Simulation summary

Task: estimate the ωB97M-V/SMD//B3LYP-D4 result for aqueous InCl2(H2O)-NHIn(OH)2(H2O) (before any attack on the bond shown by the dash).
Answer: Wiberg bond order (WBO) of the indium–nitrogen bond to the leaving group 0.48, IAO net charge q(In) of the central atom 1.35 e, IAO charge on the leaving N -1.01 e, HOMO eigenvalue -10.698 eV and energy of the lowest unoccupied molecular orbital (which may be diffuse) -0.159 eV